Computed values

NbRh3 (P63/mmc), r2SCAN structure
functional: r2SCAN + Boltzmann transport with a constant mean free path
remark: this method missed its lab check; may not be converged
apparent Hall density at T = 295 K based on the magnitude of the average R_H: 3.72 ×10²² cm⁻³
Hall mobility μ_H at 295 K per nanometer of mean free path: 1.82 cm²/(V s)

orthorhombic LaSn2 (Cmmm, #65), crystal structure from r2SCAN, cell edges a, c, b in order of increasing length
functional: LAK + Boltzmann transport with a constant mean free path
remark: the same calculation in r2SCAN missed its lab check
apparent Hall density at T = 295 K based on the magnitude of the average R_H: 2.66 ×10²² cm⁻³
Hall mobility μ_H at 295 K per nanometer of mean free path: 1.18 cm²/(V s)

tetragonal SrSi2, r²SCAN geometry
functional: r2SCAN+SOC + Boltzmann transport with a constant mean free path
remark: the same calculation in r2SCAN missed its lab check
apparent Hall density at T = 295 K based on the magnitude of the average R_H: 6.95 ×10²² cm⁻³
Hall mobility μ_H at 295 K per nanometer of mean free path: 0.367 cm²/(V s)

Heusler Ni2ScAl, r²SCAN geometry
functional: HSE06 + Boltzmann transport with a constant mean free path
remark: the same calculation in r2SCAN missed its lab check
apparent Hall density at T = 295 K based on the magnitude of the average R_H: 4.38 ×10²² cm⁻³
Hall mobility μ_H at 295 K per nanometer of mean free path: 1.62 cm²/(V s)

shandite-type Ni3Sn2S2, r²SCAN geometry
functional: PBEsol + Boltzmann transport with a constant mean free path
remark: the same calculation in r2SCAN missed its lab check
apparent Hall density at T = 295 K based on the magnitude of the average R_H: 1.88 ×10²² cm⁻³
Hall mobility μ_H at 295 K per nanometer of mean free path: 1.59 cm²/(V s)

trigonal LiZrSe2 (P-3m1, #164), r²SCAN geometry
functional: HSE06 + Boltzmann transport with a constant mean free path
remark: the same calculation in r2SCAN missed its lab check; the lattice has imaginary phonons at 295 K in one or more functionals; so anisotropic that a polycrystal's value can lie far from the mean
apparent Hall density at T = 295 K based on the magnitude of the average R_H: 2.28 ×10²² cm⁻³
Hall mobility μ_H at 295 K per nanometer of mean free path: 1.52 cm²/(V s)

orthorhombic LuGe2 (Cmcm, #63), r2SCAN-relaxed structure, c < a < b
functional: PBEsol + Boltzmann transport with a constant mean free path
remark: the same calculation in r2SCAN missed its lab check; so anisotropic that a polycrystal's value can lie far from the mean
apparent Hall density at T = 295 K based on the magnitude of the average R_H: 2.50 ×10²² cm⁻³
Hall mobility μ_H at 295 K per nanometer of mean free path: 1.93 cm²/(V s)

hexagonal HfCo6Ge6 (P6/mmm, #191), r²SCAN geometry
functional: r2SCAN + Boltzmann transport with a constant mean free path
remark: this method missed its lab check; the bands' parts of the mean Hall coefficient nearly cancel, so unequal scattering could change even its sign; so anisotropic that a polycrystal's value can lie far from the mean
apparent Hall density at T = 295 K based on the magnitude of the average R_H: 3.21 ×10²² cm⁻³
Hall mobility μ_H at 295 K per nanometer of mean free path: 1.22 cm²/(V s)

tetragonal W2N (I4_1/amd, #141), r²SCAN geometry
functional: LAK + Boltzmann transport with a constant mean free path
remark: the same calculation in r2SCAN missed its lab check; the lattice has imaginary phonons at 295 K in one or more functionals
apparent Hall density at T = 295 K based on the magnitude of the average R_H: 3.28 ×10²² cm⁻³
Hall mobility μ_H at 295 K per nanometer of mean free path: 2.12 cm²/(V s)

orthorhombic Cs5Cd2Tl11 (Amm2, #38), crystal structure from r2SCAN, cell edges a, c, b in order of increasing length
functional: HSE06 + Boltzmann transport with a constant mean free path
remark: the same calculation in r2SCAN missed its lab check; so anisotropic that a polycrystal's value can lie far from the mean
apparent Hall density at T = 295 K based on the magnitude of the average R_H: 0.0687 ×10²² cm⁻³
Hall mobility μ_H at 295 K per nanometer of mean free path: 14.5 cm²/(V s)

cubic LiAg2Al (Fm-3m, #225), r²SCAN geometry
functional: r2SCAN+SOC + Boltzmann transport with a constant mean free path
remark: the same calculation in r2SCAN missed its lab check
apparent Hall density at T = 295 K based on the magnitude of the average R_H: 10.5 ×10²² cm⁻³
Hall mobility μ_H at 295 K per nanometer of mean free path: 0.673 cm²/(V s)

YB2C2 (P4/mbm), r2SCAN structure
functional: PBEsol + Boltzmann transport with a constant mean free path
remark: the same calculation in r2SCAN missed its lab check
apparent Hall density at T = 295 K based on the magnitude of the average R_H: 2.38 ×10²² cm⁻³
Hall mobility μ_H at 295 K per nanometer of mean free path: 1.79 cm²/(V s)

hexagonal ZrReSi (P-62m, #189), r²SCAN geometry
functional: r2SCAN+SOC + Boltzmann transport with a constant mean free path
remark: the same calculation in r2SCAN missed its lab check; so anisotropic that a polycrystal's value can lie far from the mean
apparent Hall density at T = 295 K based on the magnitude of the average R_H: 0.419 ×10²² cm⁻³
Hall mobility μ_H at 295 K per nanometer of mean free path: 4.03 cm²/(V s)

rhombohedral Nb2Be17 (R-3m, #166), r²SCAN geometry
functional: r2SCAN + Boltzmann transport with a constant mean free path
remark: this method missed its lab check
apparent Hall density at T = 295 K based on the magnitude of the average R_H: 2.10 ×10²² cm⁻³
Hall mobility μ_H at 295 K per nanometer of mean free path: 1.96 cm²/(V s)

MgAg2Cd (Fm-3m), r2SCAN structure
functional: HSE06 + Boltzmann transport with a constant mean free path
remark: the same calculation in r2SCAN missed its lab check
apparent Hall density at T = 295 K based on the magnitude of the average R_H: 10.4 ×10²² cm⁻³
Hall mobility μ_H at 295 K per nanometer of mean free path: 0.644 cm²/(V s)

tetragonal Zr4CuP (P4/mcc, #124), r²SCAN geometry
functional: r2SCAN + Boltzmann transport with a constant mean free path
remark: this method missed its lab check; the bands' parts of the mean Hall coefficient nearly cancel, so unequal scattering could change even its sign
apparent Hall density at T = 295 K based on the magnitude of the average R_H: 4.47 ×10²² cm⁻³
Hall mobility μ_H at 295 K per nanometer of mean free path: 0.799 cm²/(V s)